Computed values

* the reaction PtCl2(CO)2* + SiCl3* → PtCl(CO)2* + SiCl4* on Si-terminated PtSi(011) (axes b < a < c): rev-vdW-DF2 (remark: further bonds break past the saddle) Pt–Cl distance in the transition state, breaking bond 2.66 Å, TS Cl···Si distance (bond formation) 2.66 Å, ν_imag of the transition state (magnitude, slab frozen) 82 cm-1, net Bader charge of the adsorbate at the transition state -1.84 e, ZPE correction to E_a,fwd -0.02 eV